Calculated properties

r²SCAN+U gives Cr1 Ga1 O3 in C2/c (remark: without scattering by spins) an a-axis lattice thermal conductivity κ_lat at 600 K (r2SCAN+U, phonon BTE) of 9.75 W/m-K, a r2SCAN+U phonon thermal conductivity in the b direction at 600 K from the Boltzmann transport equation of 12.27 W/m-K, a r²SCAN+U Boltzmann transport lattice thermal conductivity κ_lat along [001] at 600 K of 16.04 W/m-K, a largest principal value of the r2SCAN+U BTE lattice thermal conductivity tensor at 600 K of 16.18 W/m-K and a κl,avg (600 K, isotopically pure, BTE, r²SCAN+U) of 12.81 W/m-K.